Computed values

We ran r2SCAN meta-GGA on tetragonal Ac2PdTl4In4 (No. 123) and found that its ρ_calc is 9.92 g/cm³, its energy relative to competing phases is 30 meV atom⁻¹, its cohesive energy is 3.09 eV per atom and its density of states at the Fermi energy is 0.41 per eV per atom.
We ran r2SCAN meta-GGA on cubic NaZrTcH6 (No. 216) and found that its ρ_calc is 4.75 g/cm³, its energy relative to competing phases is -22 meV atom⁻¹ and its cohesive energy is 3.39 eV per atom.
When hexagonal YPd2Be3 (No. 191) is calculated with DFT (PBEsol), the ρ_calc is 6.57 g/cm³ and the density of states at the Fermi energy is 0.50 per eV per atom.
When cubic KBr3 (No. 205) is calculated with r2SCAN+rVV10, the ρ_calc is 3.48 g/cm³ and the cohesive energy is 2.36 eV per atom.
When hexagonal Sc3Zr3ReTe2 (No. 189) is calculated with r2SCAN meta-GGA, the ρ_calc is 7.03 g/cm³, the cohesive energy is 5.22 eV per atom and the density of states at the Fermi energy is 1.082 per eV per atom.
We ran r2SCAN meta-GGA on monoclinic BaBO2(OH) (No. 14) and found that its ρ_calc is 4.47 g/cm³, its energy relative to competing phases is -10 meV atom⁻¹ and its cohesive energy is 5.71 eV per atom.
We ran r2SCAN+rVV10 on antiperovskite K3OBr and found that its ρ_calc is 2.59 g/cm³, its energy relative to competing phases is 3 meV atom⁻¹ and its cohesive energy is 2.94 eV per atom.
We ran r2SCAN meta-GGA on triclinic HgInF4 (No. 2) and found that its ρ_calc is 6.09 g/cm³, its energy relative to competing phases is 28 meV atom⁻¹ and its cohesive energy is 3.36 eV per atom.
We ran r2SCAN meta-GGA on tetragonal La3Po4 (No. 141) and found that its ρ_calc is 7.46 g/cm³, its energy relative to competing phases is 98 meV atom⁻¹, its cohesive energy is 4.38 eV per atom and its density of states at the Fermi energy is 0.69 per eV per atom.
We ran r2SCAN+rVV10 on KSbCl4 (Cmc21) and found that its ρ_calc is 2.77 g/cm³, its energy relative to competing phases is 47 meV atom⁻¹ and its cohesive energy is 2.97 eV per atom.
When CuTi3O3 (Pm-3m) is calculated with r2SCAN meta-GGA, the ρ_calc is 5.65 g/cm³, the energy relative to competing phases is 545 meV atom⁻¹, the cohesive energy is 5.63 eV per atom and the density of states at the Fermi energy is 0.63 per eV per atom.
We ran DFT (PBE) on tetragonal NbFeCo2 (No. 123) and found that its ρ_calc is 9.06 g/cm³, its energy relative to competing phases is 50 meV atom⁻¹, its cohesive energy is 5.60 eV per atom and its density of states at the Fermi energy is 1.10 per eV per atom.
When orthorhombic VSiB (No. 62) is calculated with r2SCAN meta-GGA, the ρ_calc is 4.98 g/cm³, the energy relative to competing phases is 272 meV atom⁻¹, the cohesive energy is 5.53 eV per atom and the density of states at the Fermi energy is 0.15 per eV per atom.
When monoclinic NbOF2 (No. 5) is calculated with r2SCAN+D4, the ρ_calc is 4.65 g/cm³ and the energy relative to competing phases is 149 meV atom⁻¹.
When rhombohedral V2CN (No. 166) is calculated with r2SCAN meta-GGA, the ρ_calc is 6.00 g/cm³, the energy relative to competing phases is 114 meV atom⁻¹, the cohesive energy is 6.30 eV per atom and the density of states at the Fermi energy is 0.44 per eV per atom.
We ran r2SCAN meta-GGA on trigonal RbBe2F5 (No. 150) and found that its ρ_calc is 2.84 g/cm³.
We ran DFT (PBEsol) on TiNiSiH (P-6m2) and found that its ρ_calc is 5.40 g/cm³ and its density of states at the Fermi energy is 0.42 per eV per atom.
We ran r2SCAN meta-GGA on cubic LiMgAuIn (No. 216) and found that its ρ_calc is 8.00 g/cm³, its energy relative to competing phases is -13 meV atom⁻¹, its cohesive energy is 2.78 eV per atom and its density of states at the Fermi energy is 0.22 per eV per atom.
We ran r2SCAN meta-GGA on tetragonal Ni2PtGe (No. 140) and found that its ρ_calc is 12.73 g/cm³, its energy relative to competing phases is 9 meV atom⁻¹, its cohesive energy is 5.00 eV per atom and its density of states at the Fermi energy is 0.36 per eV per atom.
When Li4CuCl3 (Pm-3m) is calculated with r2SCAN+rVV10, the ρ_calc is 2.42 g/cm³, the energy relative to competing phases is 254 meV atom⁻¹ and the cohesive energy is 3.16 eV per atom.
We ran r2SCAN meta-GGA on hexagonal Y2SiBr (No. 194) and found that its ρ_calc is 4.49 g/cm³, its energy relative to competing phases is 79 meV atom⁻¹, its cohesive energy is 4.76 eV per atom and its density of states at the Fermi energy is 0.44 per eV per atom.
When LiCa2N (P-3m1) is calculated with r2SCAN meta-GGA, the ρ_calc is 1.70 g/cm³, the cohesive energy is 3.28 eV per atom and the density of states at the Fermi energy is 0.344 per eV per atom.
We ran r2SCAN+rVV10 on PrPd2Hg4Tl3 (I4/mmm) and found that its ρ_calc is 12.25 g/cm³, its energy relative to competing phases is 23 meV atom⁻¹ and its density of states at the Fermi energy is 0.37 per eV per atom.
We ran r2SCAN+rVV10 on tetragonal Rb2ZrPdAs2 (No. 137) and found that its ρ_calc is 5.36 g/cm³, its energy relative to competing phases is -8 meV atom⁻¹ and its cohesive energy is 3.85 eV per atom.